DFT results

Compound, Symmetry, System, Method, Remark, Result
trigonal BiInTeO₆, #163, -, HSE06, -, "minimum vertical separation between the two lowest conduction bands near the CBM (HSE06, up to 5 eV) 1.10 eV"
orthorhombic V₃C, #63, treated as non-magnetic, r2SCAN, -, formation energy from the elements -0.3 eV atom⁻¹
(100)-oriented monoclinic CuCdGaTe₃ surface, #8, -, r2SCAN, may be polar, γ_surf 0.4 J/m2
triclinic Gd₃NCl₆, #2, -, HSE06, -, computed band gap 4.9 eV
(011)-oriented hexagonal Y₂In surface, #194, -, r2SCAN, -, γ_surf 1.1 J/m2
scheelite-type BaWO4, I41/a, -, HSE06, -, computed minimum direct energy gap 6.35 eV
Li8CrO6, P63cm, -, r²SCANh, -, mean atomic volume 9 A^3/atom
NaHf3N4, P63/mmc, -, r2SCAN, -, formation energy from the elements -1.7 eV atom⁻¹